First-principles data

DFT (r2SCAN) gives Co4CaAs12 (space group Im-3, no. 204) a site moments (Ca) of 0.04 μB and a site moments (Co) of 0.48 μB. DFT (r2SCAN) gives Pd2BaF11 (space group I4/mcm, no. 140) a site moments (Pd) of 0.18 μB.